Simulation summary

YMnRuGe$_2$ [I$\bar{4}$m2, tetragonal] by r²SCAN => elastic stiffness C11 199 GPa, elastic stiffness C12 91.7 GPa, elastic stiffness C13 87.1 GPa, elastic stiffness C33 204 GPa, elastic stiffness C44 77.7 GPa, elastic stiffness C66 80.8 GPa
YNiCu$_{11}$ [C2/m, monoclinic] by r²SCAN => elastic stiffness C46 1.3 GPa
C$_8$H$_{18}$O$_{12}$U [P$\bar{1}$, triclinic] by r2SCAN+rVV10 => elastic stiffness C44 8.2 GPa, elastic stiffness C55 7.3 GPa, elastic stiffness C66 10.2 GPa, elastic stiffness C14 0.7 GPa, elastic stiffness C15 -2.8 GPa, elastic stiffness C16 -2.2 GPa
LaAg3Al2 [P6/mmm] by r²SCAN => elastic stiffness C11 108 GPa, elastic stiffness C12 77.8 GPa, elastic stiffness C13 68.9 GPa, elastic stiffness C33 150 GPa, elastic stiffness C44 45.5 GPa
Y$_2$Rh$_2$Ir$_3$B$_4$ [Fmmm, orthorhombic] by r²SCAN => elastic stiffness C11 448 GPa, elastic stiffness C12 119 GPa, elastic stiffness C13 119 GPa, elastic stiffness C22 328 GPa, elastic stiffness C23 167 GPa, elastic stiffness C33 418 GPa
ThB$_{12}$H$_{12}$ [Cc, monoclinic] by r²SCAN => elastic stiffness C11 17.9 GPa, elastic stiffness C12 7.9 GPa, elastic stiffness C13 11.3 GPa, elastic stiffness C22 27.2 GPa, elastic stiffness C23 3.2 GPa, elastic stiffness C33 44.0 GPa
ZnIn$_3$AsSe$_4$ [P1, triclinic] by r2SCAN+rVV10 => elastic stiffness C45 0.1 GPa, elastic stiffness C46 -0.6 GPa, elastic stiffness C56 -0.5 GPa
La$_2$Bi$_4$O$_9$ [C2, monoclinic] by r²SCAN => elastic stiffness C44 24.8 GPa, elastic stiffness C55 36.4 GPa, elastic stiffness C66 29.3 GPa, elastic stiffness C15 -14.0 GPa, elastic stiffness C25 -7.4 GPa, elastic stiffness C35 -21.0 GPa
Ba$_3$In$_3$Al [C2/m, monoclinic] by r²SCAN => elastic stiffness C46 2.4 GPa
MgTiSiO$_5$ [P1, triclinic] by r²SCAN => elastic stiffness C45 6.0 GPa, elastic stiffness C46 7.2 GPa, elastic stiffness C56 15.4 GPa
Tl6SCl4 [P4/mnc] by r2SCAN+rVV10 => elastic stiffness C11 31.8 GPa, elastic stiffness C12 17.7 GPa, elastic stiffness C13 14.8 GPa, elastic stiffness C33 50.5 GPa, elastic stiffness C44 8.8 GPa, elastic stiffness C66 14.5 GPa
BaY2Si2O7F2 [P-1] by r²SCAN => elastic stiffness C11 142 GPa, elastic stiffness C12 52.1 GPa, elastic stiffness C13 74.9 GPa, elastic stiffness C22 179 GPa, elastic stiffness C23 71.4 GPa, elastic stiffness C33 187 GPa